DFT results

| formula | symmetry | system | theory | remark | ΔHf [eV atom⁻¹] |
|---|---|---|---|---|---|
| MgCdTe2 | P3m1, #156 | - | MACE-MPA-0+D3(BJ) (machine-learned potential) | - | -0.58 |
| NbTiN2 | Pmm2, #25 | - | WC | - | -1.43 |
| Bi3SrBaSb3 | P-4m2, #115 | - | DFT-r2SCAN | doubtful: it includes the strain energy of another functional's geometry | -0.45 |
| Nb3CN2 | Amm2, #38 | - | DFT-r2SCAN | - | -0.99 |
| Zn4SiGe3N8 | P1 | - | PET-MAD-S 1.6 (machine-learned potential) | - | -0.44 |
| Sn2S3Te | Imm2, #44 | - | PET-OMAD-S (machine-learned potential) | - | -0.33 |
| In2PSb | P-4m2, #115 | - | DFT-r2SCAN | doubtful: it includes the strain energy of another functional's geometry | -0.26 |
| TiMo | Cmmm | - | MACE-MPA-0 (machine-learned potential) | - | -0.10 |
| LaB2O4Br | P-1 | - | AM05 | - | -2.69 |
| WTa | Cmmm, #65 | - | DFT-r2SCAN | doubtful: it includes the strain energy of another functional's geometry | -0.05 |
| W2NbS6 | Cm, #8 | atomically thin sheet, 1-layer slab | PBE+D3(BJ) | - | -0.91 |
| Ti2CaSrO6 | Fm-3m, #225 | - | DFT-PBE | - | -3.12 |
| VZr6Te2 | P-62m, #189 | - | DFT (LDA) | - | -0.50 |
| TiHf2NbO8 | C2/m | - | DFT-r2SCAN | doubtful: it includes the strain energy of another functional's geometry | -3.35 |
| ZnCuAsBr | R3m, #160 | atomically thin sheet, 1-layer slab | DFT (LDA) | doubtful: it includes the strain energy of another functional's geometry | -0.18 |
| NaMoSO | R3m | - | DFT-PBEsol | - | -1.19 |
| Pd4Zr3Si2 | P-62m, #189 | - | DFT (LDA) | doubtful: it includes the strain energy of another functional's geometry | -0.89 |
| ZrGeSi4N8 | C2/m, #12 | - | DFT-r2SCAN | doubtful: it includes the strain energy of another functional's geometry | -0.84 |
| Pb3S2Se | Imm2, #44 | - | PET-OMAD-S (machine-learned potential) | doubtful | -0.54 |
| AlGa3As2N2 | Fmm2 | - | PET-OMat-S (machine-learned potential) | - | -0.25 |
| AlInY2O6 | R3, #146 | - | DFT-PBEsol | - | -2.99 |
| PbSnSi4Ge6 | C222, #21 | - | PET-OMAD-S (machine-learned potential) | - | 0.10 |
| Zn2Mg2Te3Se | R3m, #160 | - | optB88-vdW | doubtful: it includes the strain energy of another functional's geometry | -0.72 |
| Sb4S3Se3 | - | atomically thin sheet | PET-OMat-S (machine-learned potential) | doubtful: it includes the strain energy of another functional's geometry | -0.24 |